First-principles data

Task: estimate the PBEsol on HSE06 geometries result for the complex formed by a N-on-B antisite defect and a missing B atom in hexagonal boron nitride (at the measured lattice, charge -2, spin 1/2, about C1 symmetry).
Answer: summed spin population Σρ(B) 0.25 electrons and summed spin population Σρ(N) 0.75 electrons

Q: What does DD-RSH-CAM + a hydrogenic model with r2SCAN's band mass give for a Hf-on-Pb substitution in rock-salt lead monoselenide (remark: spin-orbit coupling matters here, and is left out; less sure for a partly filled d or f shell; this method missed its lab check)?
A: The (+2/+1) charge transition level above the VBM is 0.54 eV, the (+2/+1) charge transition level below the CBM is 0.00 eV, the (+1/0) charge transition level above the VBM is 0.54 eV and the (+1/0) charge transition level below the CBM is 0.00 eV.

Task: estimate the HSE06 on r2SCAN+rVV10 geometries result for a monolayer of SnS-type SnGeTe₂ whose upper sublayer holds Ge and Te and whose lower sublayer holds Sn and Te (relaxed from a polar start) (remark: not checked against measurements).
Answer: in-plane P_2D 327 pC/m, change in electrostatic potential from the vacuum below to the vacuum above -0.320 V and effective charge per metal atom averaged over the polar displacement 5.8 e

Task: estimate the r2SCAN with HSE06 band edges result for a Be-on-Ge substitution in alpha-quartz germanium(IV) oxide (remark: not converged with the cell's size; the host's gap may be too narrow; the carriers probably lie mostly on the host's atoms).
Answer: (+3/+2) charge transition level above the VBM 1.00 eV and (+3/+2) charge transition level below the CBM 4.48 eV

Task: estimate the r2SCAN+rVV10//rev-vdW-DF2 result for the surface step H₂* → 2 H* over mixed Al/Rh-terminated RhAl(110) carrying 3.0 N(CH₃)₂ per nm² (1.01 nm² cell) (remark: not checked against measurements; it may split as it lands).
Answer: reaction energy at infinite separation of the adsorbed species -0.72 eV

Task: estimate the DFT-HSE06 result for Ca on Ga's site next to interstitial Ga in β-Ga2O3 in C2/m (charge +1, spin 1/2, on the Ga site with 6 O at a mean 2.00 Å, about C1 symmetry, nucleus: Ca with 6 O at 2.16 to 2.30 Å, part of the defect, 5.9 Å from the atom with the most spin) (remark: this charge is never the stable one; the isotropic part lacks core polarization).
Answer: smallest-magnitude principal value of the ⁴³Ca hyperfine tensor 0.00 MHz, Ca-43 hyperfine principal value with the intermediate modulus 0.01 MHz and largest-magnitude principal value of the ⁴³Ca hyperfine tensor -0.13 MHz

Task: estimate the optB88-vdW//rev-vdW-DF2 result for HCN adsorbed on Si-terminated Mo3Si(110) precovered with 17.7 Si per nm² (1.35 nm² cell) (remark: the same calculation in rev-vdW-DF2 missed its lab check on clean surfaces; the search may have missed a lower arrangement of the layer).
Answer: energy of adsorption (negative = exothermic) -1.44 eV and adsorption energy difference from the bare surface (positive if weaker) 0.00 eV

Task: estimate the r2SCAN+rVV10 result for Zr(NMe2)4 adsorbed on bare β-Si3N4(0001) (coverage 0.67 per nm², intact) (remark: partly dissociated, with a bond stretched by over 18%; the surface is metastable, as it has a lower form).
Answer: adsorption-induced deformation energy of the surface 2.93 eV, distortion energy of the adsorbate, E_dist,ads 4.89 eV, adsorbate-slab interaction energy, excluding deformation energies -16.64 eV and nonlocal vdW term of the adsorption energy -1.18 eV

Q: What does r2SCAN with half a core hole give for an O atom (neighbours Zn at 2.09 Å (which has 4 O), In at 2.11 Å (5 O), In at 2.19 Å (6 O), In at 2.22 Å (5 O); 2.65 Å from the defect) at an O vacancy (charge 0; the missing O was bonded to 2 In and 1 Ga; nearest metals Ga at 1.7 Å, In at 2.0 Å, In at 2.5 Å, Zn at 2.9 Å and In at 3.0 Å) in amorphous InGaZnO₄ cooled from the melt at 270 K/ps (1 eV broadening, energy scale calibrated to ZnO's measured peak) (remark: not checked against measurements; a learned potential made the glass)?
A: The σ_peak (O K-edge absorption, 1st of 3 peaks) is 0.93 Mb, the oxygen K-edge photoabsorption cross section at peak 2 of 3 is 0.92 Mb and the O K-edge XANES peak cross-section (peak 3 of 3) is 1.03 Mb.

Q: What does ωB97M-V//r2SCAN+rVV10 give for N₂H₄ adsorption on OH- and H-covered Ge(100)-2×1, one OH and one H per dimer, all OH on the same side of the row (coverage 0.78 per nm², intact) (remark: not checked against measurements)?
A: The adsorption energy, defined as E(adsorbate/surface) − E(surface) − E(free adsorbate) is -0.79 eV.

Q: What does LAK on r2SCAN geometries give for an O atom (bonded to 3 In and 1 Ga; 3.76 Å from the defect) at an O vacancy (charge 0; the missing O was bonded to 4 In; nearest metals In at 1.4 Å, In at 2.1 Å, In at 2.2 Å, In at 2.5 Å and In at 3.8 Å) in amorphous In-Ga-Zn oxide (In:Ga:Zn = 10:1:1) (remark: such values missed their lab check; a learned potential made the glass; it may ionize in a larger cell)?
A: The C_Q(¹⁷O) is -2.20 MHz.

Task: estimate the RPBE//rev-vdW-DF2 result for AlCl₂(a) → AlCl(a) + Cl(a) on RuAl(110)-Al/Ru.
Answer: transition-state energy relative to the adsorbed reactant 0.17 eV

Q: What does CCSD(T)//ωB97X-D3(BJ) give for the gas-phase dissociative electron attachment e⁻ + InMe(OSiMe3) → In(OSiMe3) + CH3⁻ (remark: not checked against measurements)?
A: The reaction threshold energy from thermochemistry at 0 K is 0.44 eV.

Task: estimate the HISS result for an O vacancy near the interface of SiO2 on Si(110) (2.4 Å into the amorphous SiO2 from interface 1, at a site bonded to 2 Si, Fermi level at the VBM of Si, against O2 molecules) (remark: one site in one model; not converged with the cell's size; not checked against measurements).
Answer: formation energy, charge state +2 7.46 eV

Task: estimate the HSE06 + one-dimensional multiphonon theory result for the complex formed by a Ca-on-Al substitution and a missing Al atom in aluminium nitride (net spin 1 μB at charge +1 and 0 μB at charge 0) (remark: the same atoms are lower as another defect; the carrier moves to other atoms on the way, and a lower barrier may exist; such values missed their lab check badly, and real capture can be far faster).
Answer: direct multiphonon-emission cross section for valence-band hole capture at 300 K, q = 0 1.6e-19 cm², direct multiphonon-emission cross section for valence-band hole capture at 150 K, q = 0 1.8e-19 cm², direct multiphonon-emission cross section for valence-band hole capture at 450 K, q = 0 1.8e-19 cm², nonradiative hole capture coefficient at 300 K, direct multiphonon emission, for a centre initially in charge state 0 1.5e-12 cm³/s and apparent activation energy Eσ for hole capture at charge 0, from the cross-section near 300 K 0.00 eV

Task: estimate the DD-PBE0 on HSE06 geometries result for a Ti-on-Mg substitution in magnesium monoxide (charge +1, spin 1/2, about D4h symmetry, nucleus: Mg with 6 O at 2.08 to 2.13 Å, 3.0 Å from the atom with the most spin, mean of 4 alike).
Answer: ²⁵Mg nuclear quadrupole coupling constant -0.86 MHz and ∫(ρ↑ − ρ↓) dV over the atom's Voronoi cell 0.002 electrons

Q: What does PBEsol on HSE06 geometries give for a Ga-on-P antisite defect in gallium monophosphide (charge -1, spin 1/2, about Cs symmetry, nucleus: P with 4 Ga at 2.35 to 2.41 Å, 3.78 Å from the atom with the most spin, mean of 2 alike) (remark: the isotropic part lacks core polarization; in a test radical the isotropic part was over 25% off the all-electron value)?
A: The A_iso(³¹P) is 57.7 MHz and the ³¹P anisotropic hyperfine coupling constant b (A∥ = a + 2b) is 17.0 MHz.

Q: What does rev-vdW-DF2 give for substitutional Zn at the Ni site 1.4 Å below the Al-terminated NiAl(100) surface (remark: this method missed its lab check on pure metals)?
A: The energy change on moving the impurity to this site from an equivalent site 4.3 Å below the surface is -0.07 eV.

Task: estimate the DFT-r2SCAN result for a hydroxyl's H at interstitial H (charge +1) in amorphous In-Zn-O with In:Zn = 2:1 (remark: such values missed their lab check, which had only other elements; a learned potential made the glass; some sites aren't minima in HSE06; some sites include a lasting rearrangement of the glass).
Answer: ²H NQCC magnitude abs(C_Q), averaged over the 10 sites where its O is bonded to 3 In 0.241 MHz, avg. absolute ²H QCC (C_Q, 3 sites, attached O bonded to 1 In + 1 Zn) 0.266 MHz and avg. absolute ²H QCC (C_Q, 4 sites, attached O bonded to 1 In + 2 Zn) 0.244 MHz

Task: estimate the transition-state theory on r2SCAN+rVV10 result for the reaction Al (second layer) + Ge (top layer) → Al (top layer) + Ge (second layer) (direct exchange between the top two layers; the two bonded atoms swap places directly, with no adatom or vacancy to help) on clean Si(001)-2x1, Ge top layer (2.36 nm² cell) (remark: not checked against measurements; the reference surface relaxed to a lower form).
Answer: log10 of the rate constant in s⁻¹ at 400 °C 4.8, log10 of the rate constant in s⁻¹ at 600 °C 6.9, log10 of the rate constant in s⁻¹ at 800 °C 8.2 and log10 of the rate constant in s⁻¹ at 1000 °C 9.0

Q: What does r2SCAN on r2SCAN+rVV10 geometries give for a Cl atom (bonded to W) of intact adsorbed WCl6 on OH-terminated m-HfO₂(1̄11) (terminal OH: 2.3 nm⁻², bridging OH: 2.3 nm⁻²) (coverage 0.76 per nm²) (remark: at best metastable, as a reacted form is lower; a bond of the surface opens)?
A: The Bader charge on Cl in the ground state is -0.46 e.

Task: estimate the r2SCAN-D4//ωB97X-D3(BJ) result for the gas-phase protolysis GeCl(NH2)3 + NH3 → Ge(NH2)4 + HCl.
Answer: enthalpy of reaction at 298 K 65.8 kJ/mol

Q: What does r2SCAN+rVV10//rev-vdW-DF2 give for MoHCp(CO)3 adsorbed on Mo(110) precovered with 11.4 O per nm² (1.75 nm² cell) (remark: the same calculation in rev-vdW-DF2 missed its lab check on clean surfaces; a bond is so stretched that an adsorbate may be little more than its pieces; it may split as it lands; the layer has a lower arrangement that the search missed)?
A: The energy of adsorption (negative = exothermic) is -3.38 eV.

Task: estimate the LAK ΔSCF on r2SCAN geometries result for an O atom (bonded to 3 Al at 1.80 to 1.90 Å; 3.8 Å into the amorphous Al2O3 from the electrode's outer plane) in a stack of a-Al₂O₃ between two TaN(001) contacts (remark: atoms' shifts narrowly missed their lab check; one small model of the interface; the stack has a lower, rebuilt form; the shift's zero is unsure by a few tenths of an eV).
Answer: O 1s peak shift toward higher binding energy from the average position in a-Al₂O₃ at 3 to 5.5 Å from the metal surface -0.63 eV